DFT results

We ran HISS on C_O near the a-HfO2/a-In3GaZn2O8 interface (a-In3GaZn2O8 side of interface 1, d = 0.5 Å) (remark: one site in one model; the glass itself may hold the carrier; the defect moves or rebonds away from this site; includes a wider rearrangement of the stack; the same calculation in HSE06 missed its lab check) and found that its transition level above valence band of amorphous In3GaZn2O8 (+6/+2) is 3.01 eV.
We ran HISS on Al_In near the a-Al2O3/a-In3GaZn2O8 interface (5-coordinated site (all O) in amorphous In3GaZn2O8, 2.3 Å away from interface 1) (remark: one site in one model; a metastable level in HSE06; the same calculation in HSE06 missed its lab check) and found that its transition level above valence band of amorphous In3GaZn2O8 (+1/0) is 1.32 eV.